First-principles data

BiSb₃ (R3m, no. 160) by PBE -> density of states within about 0.4 eV of the Fermi level 0.220 states/eV per atom